Simulation summary

Formula	Space group	Functional	Refractive index at 589 nm for light polarized along a	Index of refraction for b-polarized light (589 nm)	Refractive index n_c at 589 nm
WSr3O5Cl2	No. 63	r2SCAN shifted to the HSE06 gap	1.87	1.83	1.87